LAK gives Cu3Au-type Cu3Pd (remark: doubtful: it includes the strain energy of another functional's geometry) a mixing energy relative to Pd and Cu in the Fm-3m structure of -108.5 meV/atom.